First-principles data

Crystal & Space group & Theory & E$_{form}$ [eV/atom] \\
\hline
iridium aluminum boride Ir$_6$Al$_2$B & Fm-3m & r²SCAN & -0.44 \\
Ir-Ga-Al compound IrGa$_4$Al & I4/mcm & r²SCAN & -0.35 \\
LaPd2O4 & I41/a & r²SCAN & -1.78 \\
hafnium titanium carbide HfTi$_5$C$_5$ & C2/m & r²SCAN & -0.92 \\
strontium fluoride Sr$_2$F$_5$ & R3m & r²SCAN & -3.59 \\
aluminum vanadate & Cmcm & r²SCAN & -2.84 \\
lead zirconium oxide PbZrO$_4$ & I4$_1$/a & r2SCAN+rVV10 & -2.38 \\
MgCdSi$_2$P$_4$ & I-4 & r2SCAN+rVV10 & -0.40 \\
titanium chromium carbide TiCrC$_2$ & P6$_3$/mmc & GGA-PBEsol & -0.51 \\
Tm-Zn compound TmZn$_3$ & Pnma & r²SCAN & -0.41 \\
Cd$_3$Te$_2$S & Cc & HSE & -0.63 \\
Dy-Cd compound DyCd$_2$ & P6/mmm & r²SCAN & -0.38 \\
Ba2SmSbO6 & Fm-3m & r²SCAN & -2.90 \\
MoCoB & Pnma & r²SCAN & -0.38 \\
Sb$_3$Te$_2$ & P-3m1 & vdW-DF3-opt2 & -0.07 \\
diboron tetrafluoride & P2$_1$/c & rev-vdW-DF2 & -2.42 \\